C-site vacancy in the interface region of SiO2 on a 4H-SiC(11-20) substrate, interface 2, site 0.8 Å inside 4H-SiC, with 1 O and 3 Si nearest neighbours bonded by HSE06 (remark: one site in one model; one charge is only metastable; the defect moves or rebonds away from this site; includes a wider rearrangement of the stack; this method missed its lab check) => (0/-2) charge transition level above the a-SiO2 VBM 5.85 eV, trap depth below the conduction band of amorphous SiO2, 0/-2 transition 1.62 eV
interstitial H near the interface of SiO2 on Si(001) (model 2), 1.3 Å into the Si from interface 1, bonded to 2 Si at charge +1, bonded to 1 Si at charge -1 by HSE06 (remark: one site in one model; this method missed its lab check) => (0/-1) charge transition level above the a-SiO2 VBM 4.65 eV, trap depth below the conduction band of amorphous SiO2, 0/-1 transition 2.82 eV
N vacancy in the near-interface region of a SiO2/Si3N4 heterostructure, 1.1 Å from interface 1 in a-SiO2, coordinated by 3 Si by HSE06 (remark: one site in one model; the defect moves or rebonds away from this site; its rebonding leaves an atom further out short of a bond; not converged with the cell's size; this method missed its lab check) => (0/-1) charge transition level above the a-SiO2 VBM 5.38 eV, trap depth below the conduction band of amorphous SiO2, 0/-1 transition 2.09 eV
N at the O site near the SiO2-on-Al0.25Ga0.75N polar-face interfaces, 1.3 Å into a-SiO2 from interface 1, where SiO2 meets the metal-polar (0001) face of Al0.25Ga0.75N, neighbours: 1 Ga, 2 Si by HSE06 (remark: one site in one model; this method missed its lab check) => (0/-1) charge transition level above the a-SiO2 VBM 2.64 eV, trap depth below the conduction band of amorphous SiO2, 0/-1 transition 4.83 eV
O-vacancy defect near the interface of an amorphous ZrO2 film on amorphous SiO2, z = 0.6 Å into a-ZrO2 (z = 0 at interface 2), bonding neighbors: 1 Si, 2 Zr by HSE06 (remark: one site in one model; the glass itself may hold the carrier; includes a wider rearrangement of the stack; not converged with the cell's size; this method missed its lab check) => (-1/-2) charge transition level above the a-SiO2 VBM 5.42 eV, trap depth below the conduction band of amorphous SiO2, -1/-2 transition 2.06 eV
H atom in an interstitial position near the boundary between orthorhombic HfO2(100) and amorphous SiO2, 4.0 Å from interface 2 on the orthorhombic HfO2 side, q = +1: bonded to 1 O, q = -1: bonded to 3 Hf by HSE06 (remark: one site in one model; a metastable level; the H stays a proton, with its electrons on the stack's own atoms; this method missed its lab check) => (0/-1) charge transition level above the a-SiO2 VBM 3.16 eV, trap depth below the conduction band of amorphous SiO2, 0/-1 transition 4.31 eV